HSE06 predicts that La substituting for Mo (site 1 of 2) in δ-MoN in No. 186 (1 in 16) has a N(E) within ~0.4 eV of E_F of 0.301 states/eV per atom.

r²SCAN+rVV10 gives a neutral Ir-on-Co antisite (site 2 of 2) in tetragonal Mn2IrCo2PtGa2 in No. 115 (32-atom cell) a N(E) within ~0.4 eV of E_F of 0.375 states/eV per atom, a spin polarization ratio near the Fermi energy of 38.82 %, a net spin magnetic moment per cell of 37.47 Bohr magnetons and a maximum local spin moment of 3.542 Bohr magnetons.

r²SCAN+D3(BJ)-ATM gives a (11-20) slab of rhombohedral ScIn2AlN4 in No. 160 (6.3 Å film) an electron affinity (EA) of 4.56 eV.

r²SCAN+rVV10 predicts that a (100) slab of tetragonal CrGeO4 in No. 109 (9.3 Å film) has a N(E) within ~0.2 eV of E_F of 0.204 states/eV per atom, a spin polarization ratio near the Fermi energy of 100 % and a maximum local spin moment of 2.261 Bohr magnetons.